Calculated properties

MS0 gives PdSeO3 (C2/m) (remark: doubtful: differences from other cells or methods may come from unequal k-meshes, smearings or other settings) a hole effective mass (harmonic mean over directions) of 2.928 m0.

PBEsol+D3 gives Tl2O2ClBr (Pmm2) (remark: doubtful) a hole effective mass (harmonic mean over directions) of 1.915 m0.

mBJ predicts that Mg4K2Cs2Sb3As (I4mm) has a hole effective mass (harmonic mean over directions) of 0.662 m0.

AM05 gives Al3GaTeSeS2 (Pm) a hole effective mass (harmonic mean over directions) of 0.945 m0.

MS1 predicts that SrBaSbI (R3m) has a hole effective mass (harmonic mean over directions) of 0.710 m0.

PBEsol+D3 predicts that CsClF2 (C2/m) (remark: doubtful) has a hole effective mass (harmonic mean over directions) of 6.162 m0.

HSE gives Pb3CaGe2O8 (C2) (remark: doubtful) a hole effective mass (harmonic mean over directions) of 1.506 m0.

rev-vdW-DF2 gives GaInS2 (Cm) (remark: doubtful: it relaxed to a cell whose proportions differ from the given one's by over 8%) a hole effective mass (harmonic mean over directions) of 0.398 m0.

r2SCAN+D4 gives a 2D form of In2S2Se (R-3m) (1L) a hole effective mass (harmonic mean over directions) of 0.527 m0.

DFT-LDA gives SiGeS2Se2 (P21) (remark: doubtful) a hole effective mass (harmonic mean over directions) of 1.701 m0.

GGA-PBEsol predicts that SrBiBS4 (C2/m) has a hole effective mass (harmonic mean over directions) of 0.579 m0.

r2SCAN+D3(BJ)-ATM+SOC predicts that ScBr2I (C2/m) has a hole effective mass (harmonic mean over directions) of 0.816 m0.

mBEEF gives GaAlBe2Si2N6 (P1) a hole effective mass (harmonic mean over directions) of 0.853 m0.

r²SCAN gives Tl2PdBr2Cl4 (I4/mmm) a hole effective mass (harmonic mean over directions) of 1.087 m0.

GGA-PBEsol predicts that NaBaAgSnSe4 (I-4) has a hole effective mass (harmonic mean over directions) of 1.004 m0.

rVV10 predicts that a 2D form of Hf5S6Se4 (C2/m) (1L) has a hole effective mass (harmonic mean over directions) of 0.221 m0.

sX-LDA gives PdRb2Br4Cl2 (I4/mmm) (remark: doubtful) a hole effective mass (harmonic mean over directions) of 1.234 m0.

r2SCAN+SOC predicts that KGeF3 (P21/m) (remark: doubtful) has a hole effective mass (harmonic mean over directions) of 3.638 m0.

r²SCAN gives Cd2TeSe (P-4m2) a hole effective mass (harmonic mean over directions) of 0.212 m0, a highest zone-center phonon frequency of the computed cell of 169.8 1/cm and an energy relative to the composition-weighted average of CdSe and CdTe in their F-43m forms of 14.74 meV/atom.

HSE predicts that SnPb2SeTe2 (P3m1) (remark: doubtful) has a hole effective mass (harmonic mean over directions) of 0.099 m0.

BLYP gives SnSc2MgO6 (P-3m1) (remark: doubtful) a hole effective mass (harmonic mean over directions) of 1.886 m0.

r2SCAN+D3(BJ) predicts that PdPtS4 (C2/m) has a hole effective mass (harmonic mean over directions) of 1.757 m0.

r2SCAN+rVV10 predicts that GaB2N3 (Amm2) has a hole effective mass (harmonic mean over directions) of 2.096 m0.

r2SCAN+D3(BJ) gives ZrP2O6F2 (P-3m1) (remark: doubtful) a hole effective mass (harmonic mean over directions) of 2.215 m0.